HSE06 on r2SCAN geometries predicts that phosphorus-doped SiGe (F-43m) with a dopant concentration of 7.3×10²⁰ atoms/cm³ (3.12% of the germanium replaced) (ordered alloy, periodic dopants in charge state q = 0, undoped lattice parameters from r2SCAN, w/o SOC) (remark: not checked against measurements) has an impurity scattering potential for electrons (rms matrix element times cell volume) at q = 0.57 Å⁻¹ and 0.04 eV from the conduction band edge of 9 eV Å³. HSE06 on r2SCAN geometries gives ZnO (P63mc) with Si on 2.78% of the Zn sites (1.2×10²¹ cm⁻³) (periodic array of neutral dopants, at the undoped r2SCAN lattice, no spin-orbit coupling) (remark: not checked against measurements) an impurity scattering potential for electrons (rms matrix element times cell volume) at q = 0.60 Å⁻¹ and 1.05 eV from the conduction band edge of 52 eV Å³. HSE06 on r2SCAN geometries gives InGaZnO4 (R3m) with Y on 25% of the In sites (3.1×10²¹ cm⁻³) (crystal with Ga and Zn in separate layers, periodic array of neutral dopants, at the undoped r2SCAN lattice, no spin-orbit coupling) (remark: not checked against measurements) an impurity scattering potential for electrons (rms matrix element times cell volume) at q = 1.12 Å⁻¹ and 2.69 eV from the conduction band edge of 15 eV Å³. LAK on r2SCAN geometries predicts that cubic SiC (3C, F-43m) with 3.12% of the carbon atoms replaced by arsenic (1.5×10²¹ cm⁻³) (periodic dopants in charge state q = 0, undoped lattice parameters from r2SCAN, w/o SOC) (remark: not checked against measurements) has an impurity scattering potential for electrons (rms matrix element times cell volume) at q = 1.44 Å⁻¹ and 0.00 eV from the conduction band edge of 110 eV Å³. r2SCAN predicts that heavily doped Si (Fd-3m) with As substituting for 1.56% of the host atoms (7.7×10²⁰ cm⁻³) (periodic dopants in charge state q = 0, undoped lattice parameters from r2SCAN, w/o SOC) (remark: not checked against measurements) has an impurity scattering potential for electrons (rms matrix element times cell volume) at q = 0.58 Å⁻¹ and 0.04 eV from the conduction band edge of 24 eV Å³. TASK on r2SCAN geometries predicts that 4H-SiC (P63mc) with P on 0.781% of the Si sites (3.8×10²⁰ cm⁻³) (periodic array of neutral dopants, site beside 4 C (quasi-cubic), at the undoped r2SCAN lattice, site symmetry 3m, no spin-orbit coupling) (remark: not checked against measurements; another form is close in energy, and other methods may prefer it) has an impurity scattering potential for electrons (rms matrix element times cell volume) at q = 1.18 Å⁻¹ and 0.00 eV from the conduction band edge of 22 eV Å³. HSE06 on r2SCAN geometries predicts that β-phase Ga$_{2}$O$_{3}$ (C2/m) at a doping level of 3.2×10²¹ cm⁻³ (Si substituting for 8.33% of the Ga atoms) (neutral dopant in a periodic supercell, site coordinated by 4 O, undoped r2SCAN lattice parameters, without SOC) (remark: not checked against measurements) has an impurity scattering potential for electrons (rms matrix element times cell volume) at q = 0.87 Å⁻¹ and 1.74 eV from the conduction band edge of 3 eV Å³. TASK on r2SCAN geometries predicts that InGaZnO$_{4}$:Hf (R3m, 25% substitution on the In site, [Hf] = 3.1×10²¹ cm⁻³) (Ga and Zn on separate crystal planes, periodically arranged neutral dopants, cell fixed to the undoped r2SCAN one, spin-orbit interaction omitted) (remark: not checked against measurements) has an impurity scattering potential for electrons (rms matrix element times cell volume) at q = 1.12 Å⁻¹ and 2.69 eV from the conduction band edge of 18 eV Å³. r2SCAN predicts that InGaZnO4 (R3m) with Al on 6.25% of the In sites (7.7×10²⁰ cm⁻³) (crystal with Ga and Zn in separate layers, periodic array of neutral dopants, at the undoped r2SCAN lattice, no spin-orbit coupling) (remark: not checked against measurements) has an impurity scattering potential for electrons (rms matrix element times cell volume) at q = 0.60 Å⁻¹ and 1.09 eV from the conduction band edge of 47 eV Å³. TASK on r2SCAN geometries gives Ti-substituted R3m InGaZnO$_{4}$ (In-site fraction 6.25%, dopant density 7.7×10²⁰ cm⁻³) (Ga and Zn on separate crystal planes, periodically arranged neutral dopants, cell fixed to the undoped r2SCAN one, spin-orbit interaction omitted) (remark: not checked against measurements; dopant states pin the Fermi level, so the carrier count is an estimate) an impurity scattering potential for electrons (rms matrix element times cell volume) at q = 0.60 Å⁻¹ and 1.09 eV from the conduction band edge of 78 eV Å³. LAK on r2SCAN geometries predicts that the P63mc phase of ZnO incorporating 2.6×10²¹ Sb atoms per cm³ in place of 6.25% of its Zn atoms (periodic array of neutral dopants, at the undoped r2SCAN lattice, site symmetry 1, no spin-orbit coupling) (remark: not checked against measurements; another form is close in energy, and other methods may prefer it) has an impurity scattering potential for electrons (rms matrix element times cell volume) at q = 0.60 Å⁻¹ and 1.05 eV from the conduction band edge of 190 eV Å³. LAK on r2SCAN geometries gives β-phase Ga$_{2}$O$_{3}$ (C2/m) doped on Ga sites to Sc/(Sc + Ga) = 1.67 at.% (6.3×10²⁰ Sc atoms/cm³) (neutral dopant in a periodic supercell, site coordinated by 6 O, undoped r2SCAN lattice parameters, without SOC) (remark: not checked against measurements) an impurity scattering potential for electrons (rms matrix element times cell volume) at q = 0.56 Å⁻¹ and 0.92 eV from the conduction band edge of 36 eV Å³. r2SCAN gives heavily tin-doped 4H-SiC (P6_3mc) with 0.781% silicon-site substitution (3.8×10²⁰ cm⁻³) (periodic neutral impurity centers of 3m symmetry, hexagonal site with a first shell of 4 C, pristine r2SCAN lattice vectors, non-SOC calculation) (remark: not checked against measurements; another form is close in energy, and other methods may prefer it) an impurity scattering potential for electrons (rms matrix element times cell volume) at q = 1.18 Å⁻¹ and 0.00 eV from the conduction band edge of 8 eV Å³. TASK on r2SCAN geometries predicts that SnO2 (P42/mnm) with Sb on 4.17% of the Sn sites (1.1×10²¹ cm⁻³) (periodic array of neutral dopants, at the undoped r2SCAN lattice, no spin-orbit coupling) (remark: not checked against measurements) has an impurity scattering potential for electrons (rms matrix element times cell volume) at q = 0.65 Å⁻¹ and 1.50 eV from the conduction band edge of 120 eV Å³. LAK on r2SCAN geometries predicts that heavily molybdenum-doped SnO$_{2}$ (P42/mnm) with 3.12% tin-site substitution (8.6×10²⁰ cm⁻³) (periodic dopants in charge state q = 0, undoped lattice parameters from r2SCAN, w/o SOC) (remark: not checked against measurements) has an impurity scattering potential for electrons (rms matrix element times cell volume) at q = 0.66 Å⁻¹ and 1.28 eV from the conduction band edge of 76 eV Å³. LAK on r2SCAN geometries gives ZnO (space group P6_3mc) doped with 5.9×10²⁰ cm⁻³ of Se replacing 1.39% of the O atoms (periodic dopants in charge state q = 0, undoped lattice parameters from r2SCAN, w/o SOC) (remark: not checked against measurements) an impurity scattering potential for electrons (rms matrix element times cell volume) at q = 0.40 Å⁻¹ and 0.54 eV from the conduction band edge of 53 eV Å³.